| Formula | Symmetry | Case | Method | Remark | Result | measured |
|---|---|---|---|---|---|---|
| NbPdSi | Pnma | (010) surface, 5.6 Å film | rMS-RPBEl | - | DOS within ~0.2 eV of EF 0.736 states/eV per atom | - |
| W4Rh5Zn | P4/mmm | - | LDA | - | calculated electronic band gap 0.00 eV | - |
| CdIn2O4 | I41/amd | Te substituting for Cd, 1 in 4 | PBEsol | doubtful | total spin moment per cell 0.111 μ_B; highest spin magnetic moment among all atomic sites 0.023 μ_B | - |
| Hf6PtIn2 | No. 189 | neutral hafnium vacancy (VHf) (14-fold site), supercell of 27 atoms | HSE06 | - | DOS within ~0.4 eV of EF 0.643 states/eV per atom | - |
| theta-Al2Cu | I4/mcm | neutral Al-on-Cu antisite, 24-atom cell, Al-rich | LAK | doubtful: it includes the strain energy of another functional's geometry | formation enthalpy 0.54 eV | - |
| NbV2B6 | No. 166 | - | rSCAN | - | DOS within ~0.4 eV of EF 0.426 states/eV per atom | - |
| ordered BaIrSn0.5Si0.5 | No. 99 | bismuth-for-tin substitution (BiSn), 1 out of 4 | HISS | - | DOS within ~0.4 eV of EF 0.466 states/eV per atom | - |
| WIrRh | - | (010)-oriented film, film thickness ~9 Å, plane indexed on the ordered lattice, Ni replacing the outermost Ir atoms | PBEsol | - | vacuum work function 4.93 eV | - |
| Sr4Sb2O (100) | No. 107 | 9.9 Å slab | SCAN+rVV10 | doubtful: it includes the strain energy of another functional's geometry | surface energy σ 0.83 J/m^2 | - |
| ordered Si0.5Ge0.5 | No. 58 | - | HSEsol | - | calculated electronic band gap 1.04 eV | Si0.5Ge0.5 (alloy, amorphous): optical gap = 1.45 eV (film, hydrogenated a-Si,Ge:H, about 50 at.% Ge, glow discharge, Tauc plot) |
| Mo6BiSe8 | R-3 | neutral Se vacancy (3-fold site), 30-atom cell | HSE12 | - | DOS within ~0.4 eV of EF 0.187 states/eV per atom | - |
| Co2PtNiCu4 (11-20) | No. 156 | 3.8 Å slab | MACE-MPA-0 (machine-learned potential) | - | surface energy σ 1.77 J/m^2 | - |